DFT results

Q: What does ωB97M-V/SMD//B3LYP-D4 with no outer waters give for the aqueous [Pt(NH3)3(H2O)]²⁺ ion (square-planar configuration, multiplicity 1)?
A: The IAO charge on Pt is 0.81 e, the average intrinsic atomic orbital (IAO) charge per ammonia ligand is 0.33 e, the IAO charge on the water ligand is 0.22 e and the IAO partial charge of the most positively charged hydrogen atom is 0.452 e.

Task: estimate the ωB97M-V/SMD//B3LYP-D4 with no outer waters result for the aqueous [Pt(C2H7NO)(H2O)2]²⁺ ion (square planar, singlet, ligand bound by 1 alcohol OH and 1 amine N, protonated at coordinated alcohol O; ligand, in any protonation state: ethanolamine).
Answer: IAO charge on Pt 0.89 e, intrinsic atomic orbital charge on the ethanolamine ligand 0.64 e, mean net charge per inner-sphere water molecule in the intrinsic atomic orbital basis 0.23 e and IAO partial charge of the most positively charged hydrogen atom 0.458 e

Q: What does ωB97M-V/SMD//B3LYP-D4 with no outer waters give for [PtCl6]²⁻ in aqueous solution (octahedral coordination, spin singlet)?
A: The IAO charge on Pt is 1.17 e and the average IAO charge per Cl ligand is -0.53 e.

Q: What does ωB97M-V/SMD//B3LYP-D4 with no outer waters give for aqueous [Pt(NH2OH)(H2O)3]²⁺ (square planar, singlet, ligand bound by 1 amine N, protonated at O on N; ligand, in any protonation state: hydroxylamine)?
A: The IAO charge on Pt is 0.91 e, the q_IAO(NH2OH ligand) is 0.38 e, the mean net charge per inner-sphere water molecule in the intrinsic atomic orbital basis is 0.24 e and the IAO partial charge of the most positively charged hydrogen atom is 0.460 e.

Q: What does ωB97M-V/SMD//B3LYP-D4 with no outer waters give for the uncharged aqueous species [PtCl(OH)(H2O)2] (square-planar configuration, multiplicity 1)?
A: The IAO charge on Pt is 0.78 e, the IAO charge q(Cl) of the ligand atom is -0.56 e, the mean net charge per inner-sphere water molecule in the intrinsic atomic orbital basis is 0.19 e, the IAO partial charge of the OH ligand is -0.59 e and the IAO partial charge of the most positively charged hydrogen atom is 0.448 e.

Q: What does ωB97M-V/SMD//B3LYP-D4 with no outer waters give for the aqueous [Pt(OH)2(H2O)4]²⁺ ion (octahedral coordination, spin singlet)?
A: The IAO charge on Pt is 1.77 e, the mean net charge per inner-sphere water molecule in the intrinsic atomic orbital basis is 0.27 e, the mean q_IAO per OH ligand is -0.42 e and the IAO partial charge of the most positively charged hydrogen atom is 0.467 e.